With GGA-PBE, we obtain for HfZr3 (Imm2) a DOS near E_F (about ±0.4 eV) of 1.065 states/eV per atom, an intraband plasma frequency ω_p (isotropic average) of 3.846 eV, a ρ_0λ averaged over transport directions of 14.62 10⁻¹⁶ Ω m² and an alloy formation energy referenced to the P63/mmc phases of hafnium and zirconium of 1.466 meV atom⁻¹.
With r²SCAN, we obtain for Nb substituting for Ta in TaSiAs (P4/nmm) (1 in 8) a DOS near E_F (about ±0.4 eV) of 0.227 states/eV per atom.
With GGA-PBEsol, we obtain for vanadium incorporated on the tantalum sublattice in ordered Ta0.5Nb0.5C (P3m1, trigonal) (1 in every 9 substituted) a DOS near E_F (about ±0.4 eV) of 0.746 states/eV per atom.
Calculations on lead incorporated on the aluminum sublattice (PbAl) (next to 2 Al, 4 Cu and 4 Ru) in Al3CuRu (I4mm, tetragonal) (1 in every 15 substituted) with optB88-vdW (remark: doubtful) yield a DOS near E_F (about ±0.4 eV) of 0.345 states/eV per atom.